Within HSE06 ΔSCF on r²SCAN geometries, an oxygen divacancy (V_O–V_O) in wurtzite BeO (charge +2, atom: Be with 3 O at 1.59 to 2.06 Å and 1 Be at 2.25 Å, 1.4 Å from the defect) (remark: such values missed their lab check, which had only other elements) is found to have a Be 1s XPS chemical shift relative to the defect-free host of 0.96 eV.